DFT results

Calculations on a Si dangling bond (backed by two Si and one Ge, a model of the Pb1 centre) near the interface of SiO2 on Si0.5Ge0.5(001) strained to Si (1.0 Å into the Si0.5Ge0.5 from interface 1, total charge -1, reaction: Si-H + H in a bond of the channel → bare Si + H2) with r2SCAN meta-GGA (remark: one path at one site in one model; the bonds that change differ from those named; the same calculation in HSE06 missed its lab check) yield an energy of the initial state relative to the neutral dangling bond alone, H2 in the gas and an electron at the conduction edge of Si0.5Ge0.5 of -0.11 eV and an energy of the transition state relative to the neutral dangling bond alone, H2 in the gas and an electron at the conduction edge of Si0.5Ge0.5 of 1.03 eV.